Computed values

gas-phase dissociative electron attachment e⁻ + SbMe2(tBu) → SbMe2⁻ + tBu by CCSD(T)//ωB97X-D3(BJ) (remark: not checked against measurements) -> thermochemical threshold energy at 0 K 1.32 eV
amorphous In-Ga-Zn oxide (In:Ga:Zn = 3:1:1), Ga atom (bonded to 4 O; 2.95 Å from the defect) at an O vacancy with one H 2.2 Å away (charge -1; as H on metal; the missing O was bonded to 2 In and 1 Zn; the metals nearest to the vacant site are In at 1.6 Å, Zn at 1.7 Å, In at 2.4 Å, Ga at 3.3 Å and In at 3.5 Å) by r2SCAN (remark: not checked against measurements; a learned potential made the glass; it may ionize in a larger cell; metals trap two of the electrons, and in HSE06 such forms are almost never as stable as charge +1; without the cell's charged background, about 0.2 eV higher per unit of positive charge; with the core hole its sign may differ) -> initial-state Ga 1s binding-energy shift (relative to its element's mean in the defect-free film) 0.38 eV, initial-state Ga 1s binding-energy shift (relative to the same atom without the defect) -0.01 eV
aqueous equilibrium [Ce(H2O)9]⁴⁺ + C2H4O7P2⁴⁻ ⇌ [Ce(C2H5O7P2)(OH)(H2O)4] + 4 H2O, ligand, in any protonation state: 1-hydroxyethane-1,1-diphosphonate by ωB97M-V/C-PCM//B3LYP-D4 with no outer waters (remark: the same calculation in ωB97M-V/SMD missed its lab check) -> log10 of the binding constant at 25 °C 98.5
p(2×2) asymmetric-dimer reconstruction of clean Si(100), W atom (in Cl3W; bonded to 3 Cl, and to 4 Si of the surface) of reacted WCl5 (split into Cl3W (on Si) and 2 × Cl (on Si)), adsorption density 0.85 nm⁻² by r2SCAN ΔSCF on r2SCAN+rVV10 geometries (remark: not checked against measurements; other products may be lower; about the mean of a spin-split line; less sure for a transition metal in a compound) -> initial-state part of the W 4f7/2 shift (relative to W bonded to 6 F in gaseous WF6) -4.56 eV